formula	symmetry	case	functional	computed band gap [eV]	lab value
Sn2SiS2Se4	P3m1	-	HISS	1.0	-
ordered PtSe1.2Te0.8	P3m1, trigonal	+0.75% uniaxial strain along [11-20]	HSE06+D3(BJ)	0.0	-
AuLa3S6	P-1, triclinic	-3.6% biaxial strain in the (001) plane	PBE0	2.1	-
Ga3AsSb2	P-3m1	-	hybrid DFT (HSE06)	0.0	-
CSi3	Cm	-	hybrid DFT (HSE06)	0.0	-
CGe2Hf3Pt3	I-4m2, tetragonal	-	DFT (LDA)	0.0	-
AgCdY4	P4/mmm, tetragonal	on the lattice of Y4AgIn	DFT-PBEsol	0.0	-
MgNiPdSc	F-43m, cubic	-	hybrid DFT (HSE06)	0.0	-
2H-silicon carbide	P63mc, hexagonal	-0.75% biaxial strain in the (11-20) plane	GFN1-xTB (tight binding)	2.7	unstrained SiC (2H, P63mc): band gap = 3.3 eV (298 K, indirect, approximate)
Ti3C2N	Immm	-	SOGGA11	0.0	-
CN2Ta2Ti	P-3m1, trigonal	-	hybrid DFT (HSE06)	0.0	-
Co2LiSn	Fm-3m, cubic	-	hybrid DFT (HSE06)	0.0	-